First-principles data

We ran DFT (LDA) on tetragonal Mo<sub>2</sub>Si (I4/mcm) (+5.4% shear, axes [100] and [001]) (remark: without LO-TO splitting) and found that its highest zone-center phonon frequency is 491 cm-1.